Simulation summary

r²SCAN gives interstitial C next to a vacancy of Zr in ZrAl [Cmcm] (in a hole beside the vacant site) (remark: not checked against measurements) a formation energy relative to that of another arrangement of the same pair of -0.70 eV, an E_f − E_f,min for C sites, Zr-rich limit bounded by zero native defect formation energy of 3.45 eV, an E_f − E_f,min for C sites, Al-rich limit bounded by zero native defect formation energy of 2.11 eV and a defect formation energy relative to the lowest-energy C site, with chemical potentials halfway between their extremes of 2.78 eV.

r²SCAN predicts that a complex of a ruthenium-site vacancy and carbon at an interstitial site (V_{Ru}–C_{i}) in Ru2Si [Pnma, no. 62] (vacancy on the 4c Ru site whose nearest neighbor is Si at 2.44 Å, in another hole beside the vacant site) (remark: not checked against measurements) has a formation energy relative to that of another arrangement of the same pair of -0.19 eV, an E_f − E_f,min for C sites, Ru-rich limit bounded by zero native defect formation energy of 1.14 eV, an E_f − E_f,min for C sites, Si-rich limit bounded by zero native defect formation energy of 0.45 eV and a defect formation energy relative to the lowest-energy C site, with chemical potentials halfway between their extremes of 0.80 eV.